Computed values

SevenNet-0 (machine-learned potential) run on monoclinic Mo-Pd-Pt compound Mo4Pd3Pt5 (C2) finished: Γ-point frequency of the computational cell's topmost phonon branch = 188.9 cm^-1, MoPt2–MoPd2 mixing energy (Immm endmembers as reference) = -42.69 meV/atom
PET-MAD-S 1.6 (machine-learned potential) run on Ba2HfZrF12 (C222) finished: Γ-point frequency of the computational cell's topmost phonon branch = 562.5 cm^-1, BaZrF6–BaHfF6 mixing energy (Cmme endmembers as reference) = -0.036 meV/atom